HSE06 on r2SCAN geometries run on a-InGaZnO4 at a low density of 4.75 g/cm³, O atom (bonded to 1 In and 2 Ga; 3.31 Å from the defect) at an O vacancy (charge 0; the missing O was bonded to 2 In and 1 Ga; nearest metals In at 1.5 Å, Ga at 1.9 Å, Zn at 3.0 Å, In at 3.1 Å and Ga at 3.4 Å) (remark: such values missed their lab check; a learned potential made the glass; includes a lasting rearrangement of the glass) finished: electric quadrupole coupling constant C_Q of the O-17 nucleus = 5.41 MHz